| Compound | Space group | System | Theory | Remark | Result | expt. |
|---|---|---|---|---|---|---|
| TiNiSb | F-43m, no. 216 | - | AM05 | without LO-TO splitting | ω_max(Γ) 228 cm^-1 | - |
| AlInB2N4 | Pm, no. 6 | - | PET-OMat-S (machine-learned potential) | - | incompressibility 176 GPa | - |
| Zn2SeTe | P3m1, no. 156 | -2.4% [0001] uniaxial strain | HSE06@PBE | - | calculated Eg (direct) 1.426 eV | unstrained ZnSe0.5Te0.5 (alloy, F-43m): band gap = 2.3 eV |
| GaB3N2P2 | Pmm2, no. 25 | P = 8 GPa | rVV10 | - | lattice parameter a 3.059 Å; b 5.912 Å; c-axis lattice parameter 5.322 Å; ρ 3.314 g/cm^3; average distance from each atom to its closest neighbor 1.602 Å; minimum first-shell distance around P 1.788 Å | - |
| BiSc2F9 | Cmmm | - | PBEsol | without LO-TO splitting | ω_max(Γ) 601 cm^-1 | - |
| CdMgS2 | R-3m, no. 166 | under biaxial strain of +1.5% in the (0001) plane, other dimensions fixed | LDA | - | me* 0.26 mₑ | - |
| Ba2PCl | R-3m, no. 166 | - | HSE06@PBE | - | calculated band gap Eg 1.82 eV | - |
| kagome Sn6Mn6Lu | P6/mmm, no. 191 | - | LDA | - | magnetic moment 0.95 μB per atom | - |
| PdNa2C2 | P-3m1, no. 164 | under biaxial strain of +2.4% in the (0001) plane, other dimensions fixed | WC | doubtful | directionally averaged hole effective mass (harmonic mean) 0.748 mₑ | - |
| TiSiC2 | P3m1 | - | PBE | - | cell volume per atom 11.8 Å^3/atom | - |
| HgCdTe2 | Pmn2_1, no. 31 | - | PBE | - | cell volume per atom 36.6 Å^3/atom | - |
| Sn2ZnCdO6 | R3, no. 146 | ε_biax = -0.75% in the (10-10) plane | LDA | doubtful | directionally averaged hole effective mass (harmonic mean) 2.483 mₑ | - |
| ZrMg2O4 | Fd-3m, no. 227 | - | rigid-ion Morse (force field) | - | cell volume per atom 12.2 Å^3/atom | - |
| Mg6S5Se | P3m1 | - | WC | - | cell volume per atom 23.1 Å^3/atom | - |
| Fe2Si | P6_3/mmc, no. 194 | P = 6 GPa | PBEsol | - | electronic density of states near the Fermi level (within about 0.2 eV) 1.026 states/eV per atom; spin polarization near EF -34.46 %; largest on-site spin moment 1.973 μ_B | - |
| 4H-Ge | P6_3/mmc, no. 194 | ε_biax = -1% in the (0001) plane | Tersoff (force field) | - | strain energy 2.650 meV per atom; mean in-plane normal stress in the tension-positive convention -1.905 GPa | - |